Simulation summary

When Sc5Ir6Sn in C2/m is calculated with PBEsol, the density of states N(E) averaged over approximately E_F ± 0.4 eV is 0.316 states/eV per atom. We ran r²SCAN on V_Ni (q = 0) (next to 8 Ni and 4 Ti) in TiNi5Cu2 in I4/mmm (supercell size: 32 atoms) and found that its density of states N(E) averaged over approximately E_F ± 0.4 eV is 0.802 states/eV per atom. We ran PBEsol on a neutral N-on-Ag antisite in Mn3AgN in P-4m2 (30-atom cell) and found that its density of states N(E) averaged over approximately E_F ± 0.4 eV is 0.794 states/eV per atom, its spin polarization P close to the Fermi level is 2.01 %, its total spin magnetic moment of the cell is 0.722 Bohr magnetons and its maximum local spin moment is 2.760 Bohr magnetons. We ran EV93 on V_Pd (q = 0) (site 4 of 6) in Pd15AgSn4 in P4/mmm (supercell size: 40 atoms) and found that its density of states N(E) averaged over approximately E_F ± 0.4 eV is 0.638 states/eV per atom. When a neutral Zn vacancy in Ni4Zn in R-3m (35-atom cell) is calculated with PBEsol, the density of states N(E) averaged over approximately E_F ± 0.4 eV is 1.323 states/eV per atom, the spin polarization P close to the Fermi level is -49.36 %, the total spin magnetic moment of the cell is 12.71 Bohr magnetons and the maximum local spin moment is 0.638 Bohr magnetons. We ran HSE06 on Se_Te (site 1 of 2) in mitrofanovite Pt3Te4 in R-3m (1/16 substitution) and found that its density of states N(E) averaged over approximately E_F ± 0.4 eV is 0.272 states/eV per atom. When MgCd2Sc6In3 in C2/m is calculated with r²SCAN, the density of states N(E) averaged over approximately E_F ± 0.4 eV is 0.726 states/eV per atom, the G_H is 34.30 GPa, the modulus of elasticity (Hill average) is 88.58 GPa, the polycrystalline Poisson's ratio ν (Hill average) is 0.291, the polycrystalline longitudinal sound velocity is 4.651 km s⁻¹ and the transverse sound velocity v_t of the polycrystalline aggregate is 2.524 km s⁻¹. We ran GAM on Li substituting for Mg (4-fold site) in Mg6YAg4 in P-6m2 (1 in 18) and found that its density of states N(E) averaged over approximately E_F ± 0.4 eV is 0.435 states/eV per atom. We ran LDA on Hf2WGa2 in P4/mbm and found that its density of states N(E) averaged over approximately E_F ± 0.4 eV is 0.570 states/eV per atom. When Hf2TiVMo8 in P-4m2 is calculated with vdW-DF, the density of states N(E) averaged over approximately E_F ± 0.4 eV is 0.780 states/eV per atom. When Y_Nb in L10 NbIr (1/16 substitution) is calculated with HSE06, the density of states N(E) averaged over approximately E_F ± 0.4 eV is 0.653 states/eV per atom. When HfZr2Co in Cmc2_1 is calculated with PBEsol, the density of states N(E) averaged over approximately E_F ± 0.4 eV is 1.157 states/eV per atom and the ΔH_mix relative to Zr3Co (Cmcm) and Hf3Co (Cmcm) is 0.382 meV/atom.